Simulation summary

crystal	space group	functional	result
In<sub>4</sub>GaS<sub>6</sub>	No. 9	r2SCAN+rVV10	plasma frequency 1.72 eV; rms Fermi velocity 4.50 ×10⁵ m/s; resistivity times mean free path 75.1 ×10⁻¹⁶ Ω m²; lowest plasma frequency 0.30 eV; highest plasma frequency 2.52 eV; resistivity times mean free path along best axis 34.8 ×10⁻¹⁶ Ω m²
NiRuAs	F-43m	DFT (r2SCAN)	plasma frequency 5.70 eV; rms Fermi velocity 6.18 ×10⁵ m/s; resistivity times mean free path 9.60 ×10⁻¹⁶ Ω m²
La4Pd2Sn5	C2/m	DFT (r2SCAN)	plasma frequency 2.78 eV; rms Fermi velocity 4.05 ×10⁵ m/s; resistivity times mean free path 27.5 ×10⁻¹⁶ Ω m²; lowest plasma frequency 1.72 eV; highest plasma frequency 3.54 eV; resistivity times mean free path along best axis 17.1 ×10⁻¹⁶ Ω m²
HfAgZn<sub>11</sub>	No. 12	DFT (r2SCAN)	plasma frequency 5.19 eV; rms Fermi velocity 8.61 ×10⁵ m/s; resistivity times mean free path 16.8 ×10⁻¹⁶ Ω m²; lowest plasma frequency 4.40 eV; highest plasma frequency 6.24 eV; resistivity times mean free path along best axis 11.7 ×10⁻¹⁶ Ω m²
Sc2IrCu	P4/mmm	DFT (r2SCAN)	plasma frequency 5.07 eV; rms Fermi velocity 5.91 ×10⁵ m/s; resistivity times mean free path 11.7 ×10⁻¹⁶ Ω m²; lowest plasma frequency 4.60 eV; highest plasma frequency 5.91 eV; resistivity times mean free path along best axis 9.17 ×10⁻¹⁶ Ω m²
Au<sub>2</sub>SiTe<sub>3</sub>	No. 44	r2SCAN+rVV10	plasma frequency 1.47 eV; rms Fermi velocity 3.75 ×10⁵ m/s; resistivity times mean free path 92.9 ×10⁻¹⁶ Ω m²; lowest plasma frequency 1.19 eV; highest plasma frequency 1.89 eV; resistivity times mean free path along best axis 63.2 ×10⁻¹⁶ Ω m²
AgCrIO<sub>6</sub>	No. 163	DFT (r2SCAN)	plasma frequency 0.71 eV; rms Fermi velocity 1.06 ×10⁵ m/s; resistivity times mean free path 110 ×10⁻¹⁶ Ω m²; lowest plasma frequency 0.68 eV; highest plasma frequency 0.77 eV; resistivity times mean free path along best axis 97.7 ×10⁻¹⁶ Ω m²
ordered PdIn<sub>0.2</sub>Al<sub>0.8</sub>	No. 123	DFT (r2SCAN)	plasma frequency 7.29 eV; rms Fermi velocity 10.2 ×10⁵ m/s; resistivity times mean free path 9.62 ×10⁻¹⁶ Ω m²; lowest plasma frequency 6.47 eV; highest plasma frequency 7.67 eV; resistivity times mean free path along best axis 8.73 ×10⁻¹⁶ Ω m²
ZrRh<sub>6</sub>Ga<sub>5</sub>	No. 65	DFT (r2SCAN)	plasma frequency 3.73 eV; rms Fermi velocity 5.30 ×10⁵ m/s; resistivity times mean free path 19.4 ×10⁻¹⁶ Ω m²; lowest plasma frequency 2.78 eV; highest plasma frequency 4.89 eV; resistivity times mean free path along best axis 10.9 ×10⁻¹⁶ Ω m²
La<sub>2</sub>Rh<sub>4</sub>PdGe<sub>3</sub>	No. 115	DFT (r2SCAN)	plasma frequency 3.06 eV; rms Fermi velocity 3.86 ×10⁵ m/s; resistivity times mean free path 21.0 ×10⁻¹⁶ Ω m²; lowest plasma frequency 2.00 eV; highest plasma frequency 3.47 eV; resistivity times mean free path along best axis 16.6 ×10⁻¹⁶ Ω m²
ScMo<sub>2</sub>Mn<sub>9</sub>	No. 5	DFT (r2SCAN)	plasma frequency 1.47 eV; rms Fermi velocity 1.36 ×10⁵ m/s; resistivity times mean free path 33.8 ×10⁻¹⁶ Ω m²; lowest plasma frequency 0.89 eV; highest plasma frequency 2.06 eV; resistivity times mean free path along best axis 18.1 ×10⁻¹⁶ Ω m²
Ta<sub>8</sub>W<sub>2</sub>Mo	No. 12	DFT (r2SCAN)	plasma frequency 5.56 eV; rms Fermi velocity 4.98 ×10⁵ m/s; resistivity times mean free path 8.65 ×10⁻¹⁶ Ω m²; lowest plasma frequency 5.37 eV; highest plasma frequency 5.90 eV; resistivity times mean free path along best axis 7.96 ×10⁻¹⁶ Ω m²
MgPt<sub>3</sub>	No. 65	DFT (r2SCAN)	plasma frequency 7.05 eV; rms Fermi velocity 6.37 ×10⁵ m/s; resistivity times mean free path 6.88 ×10⁻¹⁶ Ω m²; lowest plasma frequency 6.51 eV; highest plasma frequency 7.94 eV; resistivity times mean free path along best axis 5.39 ×10⁻¹⁶ Ω m²
MgPt<sub>4</sub>Zn<sub>2</sub>Ge	No. 123	DFT (r2SCAN)	plasma frequency 6.51 eV; rms Fermi velocity 10.2 ×10⁵ m/s; resistivity times mean free path 12.8 ×10⁻¹⁶ Ω m²; lowest plasma frequency 5.95 eV; highest plasma frequency 7.49 eV; resistivity times mean free path along best axis 9.63 ×10⁻¹⁶ Ω m²
Y2MgGa2	P4/mbm	DFT (r2SCAN)	plasma frequency 3.16 eV; rms Fermi velocity 4.03 ×10⁵ m/s; resistivity times mean free path 20.6 ×10⁻¹⁶ Ω m²; lowest plasma frequency 2.76 eV; highest plasma frequency 3.84 eV; resistivity times mean free path along best axis 13.4 ×10⁻¹⁶ Ω m²
HgV4Te8	F-43m	r2SCAN+rVV10	plasma frequency 0.75 eV; rms Fermi velocity 1.38 ×10⁵ m/s; resistivity times mean free path 206 ×10⁻¹⁶ Ω m²; spin polarisation of current -91 %